Task: estimate the G0W0@r²SCAN result for Al3AsP2 [Cmc2_1, No. 36].
Answer: calculated excess of the least direct gap over the band gap by G0W0, before the exciton 0.29 eV

Q: What does G0W0@r²SCAN give for hexagonal ZnS?
A: The calculated excess of the least direct gap over the band gap by G0W0, before the exciton is 0.00 eV.

Q: What does G0W0@r²SCAN give for Cs3Si5H [P6_3/mmc, No. 194]?
A: The calculated excess of the least direct gap over the band gap by G0W0, before the exciton is 0.09 eV.

Q: What does G0W0@r²SCAN give for KVMoO6 [Cm, No. 8]?
A: The calculated excess of the least direct gap over the band gap by G0W0, before the exciton is 0.04 eV.

Q: What does G0W0@r²SCAN give for NaMg2PCl2 [P-3m1, No. 164]?
A: The calculated excess of the least direct gap over the band gap by G0W0, before the exciton is 0.21 eV.

Q: What does G0W0@r²SCAN give for Cs3AlO3 [P2_1/c, No. 14]?
A: The calculated excess of the least direct gap over the band gap by G0W0, before the exciton is 0.00 eV.

Task: estimate the G0W0@r²SCAN result for layered antiperovskite Li7O2Br3.
Answer: calculated excess of the least direct gap over the band gap by G0W0, before the exciton 0.34 eV

Q: What does G0W0@r²SCAN give for Ba3Se2Cl2 [R-3m, No. 166]?
A: The calculated excess of the least direct gap over the band gap by G0W0, before the exciton is 0.20 eV.

Task: estimate the G0W0@r²SCAN result for Ca2PN3 [Cmce, No. 64].
Answer: calculated excess of the least direct gap over the band gap by G0W0, before the exciton 0.04 eV

Q: What does G0W0@r²SCAN give for Ba3Si4B4O17 [P1, No. 1]?
A: The calculated excess of the least direct gap over the band gap by G0W0, before the exciton is 0.05 eV.

Task: estimate the G0W0@r²SCAN result for LuAlO3 [Pnma, No. 62].
Answer: calculated excess of the least direct gap over the band gap by G0W0, before the exciton 0.00 eV

Task: estimate the G0W0@r²SCAN result for Rb2ZrBr6 [Fm-3m].
Answer: calculated excess of the least direct gap over the band gap by G0W0, before the exciton 0.00 eV

Task: estimate the G0W0@r²SCAN result for BaCaAsH [P-6m2, No. 187].
Answer: calculated excess of the least direct gap over the band gap by G0W0, before the exciton 0.00 eV

Q: What does G0W0@r²SCAN give for LiMg2AlF8 [P312, No. 149]?
A: The calculated excess of the least direct gap over the band gap by G0W0, before the exciton is 0.00 eV.

Task: estimate the G0W0@r²SCAN result for Cs2(N3)Br [I4/mmm, No. 139].
Answer: calculated excess of the least direct gap over the band gap by G0W0, before the exciton 0.00 eV

Q: What does G0W0@r²SCAN give for Ba2NH [R-3m, No. 166]?
A: The calculated excess of the least direct gap over the band gap by G0W0, before the exciton is 0.29 eV.

Task: estimate the G0W0@r²SCAN result for RbBe2PS [I4mm, No. 107].
Answer: calculated excess of the least direct gap over the band gap by G0W0, before the exciton 0.08 eV

Task: estimate the G0W0@r²SCAN result for Li3TaS4 [P-43m].
Answer: calculated excess of the least direct gap over the band gap by G0W0, before the exciton 0.32 eV

Q: What does G0W0@r²SCAN give for VO(PO4) [C2, No. 5]?
A: The calculated excess of the least direct gap over the band gap by G0W0, before the exciton is 0.15 eV.

Task: estimate the G0W0@r²SCAN result for Cs2CaSnCl6 [Fm-3m, No. 225].
Answer: calculated excess of the least direct gap over the band gap by G0W0, before the exciton 0.00 eV

Q: What does G0W0@r²SCAN give for Li2H2SeS [Pma2]?
A: The calculated excess of the least direct gap over the band gap by G0W0, before the exciton is 0.00 eV.

Task: estimate the G0W0@r²SCAN result for Cs2Li2SiO4 [P-1, No. 2].
Answer: calculated excess of the least direct gap over the band gap by G0W0, before the exciton 0.15 eV

Q: What does G0W0@r²SCAN give for MgGe(BO3)2 [P-31c, No. 163]?
A: The calculated excess of the least direct gap over the band gap by G0W0, before the exciton is 0.00 eV.

Task: estimate the G0W0@r²SCAN result for LaNb3O6 [P-62m].
Answer: calculated excess of the least direct gap over the band gap by G0W0, before the exciton 0.57 eV

Task: estimate the G0W0@r²SCAN result for Sc4(SO3)(SO4)5 [P1, No. 1].
Answer: calculated excess of the least direct gap over the band gap by G0W0, before the exciton 0.00 eV

Q: What does G0W0@r²SCAN give for Cs2HBr [R-3m, No. 166]?
A: The calculated excess of the least direct gap over the band gap by G0W0, before the exciton is 0.16 eV.

Q: What does G0W0@r²SCAN give for Li2BeF4 [Fd-3m, No. 227]?
A: The calculated excess of the least direct gap over the band gap by G0W0, before the exciton is 0.00 eV.

Q: What does G0W0@r²SCAN give for KCaBr3 [Pm-3m, No. 221]?
A: The calculated excess of the least direct gap over the band gap by G0W0, before the exciton is 0.32 eV.

Task: estimate the G0W0@r²SCAN result for BaGeN2 [Cmce].
Answer: calculated excess of the least direct gap over the band gap by G0W0, before the exciton 0.00 eV

Task: estimate the G0W0@r²SCAN result for alpha-ScO(OH).
Answer: calculated excess of the least direct gap over the band gap by G0W0, before the exciton 0.06 eV

Task: estimate the G0W0@r²SCAN result for ZrTiN2Cl2 [P2_1/m, No. 11].
Answer: calculated excess of the least direct gap over the band gap by G0W0, before the exciton 0.00 eV

Task: estimate the G0W0@r²SCAN result for RbGeH3 [P2_1/m, No. 11].
Answer: calculated excess of the least direct gap over the band gap by G0W0, before the exciton 0.10 eV